crystal, symmetry, experiment, theory, result
Sb2Te3, No. 12, Sb2Te3 (R-3m): density = 6.5 g/cm³ (300 K), r2SCAN+D4, D_calc 6.16 g cm⁻³; energy above the convex hull of competing phases 40 meV atom⁻¹
LaSeI, No. 166, -, HSEsol, magnetic moment 0.00 μB per atom
Ag2Zr5Se11, C2/m, -, r2SCAN+rVV10, V/N 24.6 Å³/atom
MnBrCl, No. 31, -, r2SCAN+U+rVV10, E_form -1.42 eV atom⁻¹